First-principles data

According to r2SCAN, Ta4VFe3 [Pmmm] has a mean Bader basin volume V_Bader of Ta of 15.6 Å³, a mean Bader basin volume V_Bader of V of 11.7 Å³ and a mean Bader basin volume V_Bader of Fe of 14.2 Å³. At the r2SCAN level, Ba₂PdPtAu₆ [C2/m] shows a plasma frequency of 3.65 eV, a Fermi velocity v_F (rms) of 7.02 ×10⁵ m/s, a product of resistivity and mean free path of 27.3 ×10⁻¹⁶ Ω m², a lowest plasma frequency ω_p of 3.13 eV, a largest intraband plasma frequency of 3.91 eV and a resistivity scaling figure of merit ρλ for the best axis of 24.2 ×10⁻¹⁶ Ω m². According to r2SCAN, Hf₂Ti₃C₄ [C2/m] has a CIELAB lightness of 72, a CIELAB a* (+ red, − green) of 2, a CIELAB b* (+ yellow, − blue) of -1 and a chroma C* of 2. According to r2SCAN, Co₃CrN₄ [I-42m] has a ρ × λ (worst axis) of 40.6 ×10⁻¹⁶ Ω m² and a degree of spin polarization of the current of 41 %. At the r2SCAN level, La₄ScMg₅ [P4/mmm] shows a nearest-neighbour bond length d(Sc–Mg) of 3.18 Å and a nearest-neighbour bond length d(La–Mg) of 3.42 Å. According to r2SCAN+U+rVV10 shifted to the HSE06 gap, Ca3MnBr8 [R-3m] has an ordinary refractive index at 589 nm of 1.85 and a refractive index n_c at 589 nm of 1.82. According to r2SCAN+rVV10, Pu₂Br₄F [R-3m] has a formation enthalpy of -2.33 eV atom⁻¹. According to r2SCAN, Li3Y2NpS6 [C2/m] has a VB1–VB2 splitting in the spin channel of the VBM of 0.00 eV.